Computed values

1. amorphous SiO2 with 4.1 OH per nm², MoOF4 adsorbed on a full inhibitor layer of (dimethylamino)trimethylsilane (bound by SiMe3(NMe2) + H* → SiC3H9* + C2H7N; 2.8 per nm²), less one molecule per cell,, 1.45 nm² cell: transition-state theory on optB88-vdW//r2SCAN+rVV10 (remark: not checked against measurements; one patch of a glass that a learned potential made; the slab has a lower form; with estimated vibrations) Arrhenius parameter E_a of molecular desorption at 400 °C 0.79 eV, log10 of the rate coefficient for molecular desorption in s⁻¹ at 250 °C 9.5, log10 of the rate coefficient for molecular desorption in s⁻¹ at 400 °C 11.2, log10 of the rate coefficient for molecular desorption in s⁻¹ at 550 °C 12.3